First-principles data

[r2SCAN] amorphous InGaZnO4 (cooled at 270 K/ps), O atom (bonded to 3 In and 1 Zn; 3.91 Å from the defect) at an O vacancy holding two H (charge 0; as two H on metals; the missing O was bonded to 2 Ga and 1 Zn; nearest metals Zn at 1.8 Å, Ga at 2.0 Å, Ga at 2.2 Å, In at 3.6 Å and Zn at 3.7 Å) (remark: such values missed their lab check; a learned potential made the glass; includes a lasting rearrangement of the glass): quadrupole coupling C_Q of ¹⁷O = -2.12 MHz, field-gradient asymmetry η = 0.75